With harmonic transition-state theory on optB88-vdW//rev-vdW-DF2, we obtain for the H-elimination step cyclo[C(CH3)CH2CH2CH2CH]* → cyclo[C(CH3)CH2CH2CHCH]* + H* on an Ir(211) slab (remark: the same calculation in rev-vdW-DF2 missed its lab check on barriers) a log10(k1/s⁻¹), forward step, T = 200 °C of 10.5, a log10(k1/s⁻¹), forward step, T = 300 °C of 11.0, a log10(k1/s⁻¹), forward step, T = 400 °C of 11.3, a log10 of the reverse rate coefficient in s⁻¹ per surface site at 300 °C, for unit coverages of the reacting species of 4.6 and a log10 of the reactive sticking probability at 300 °C of 0.0.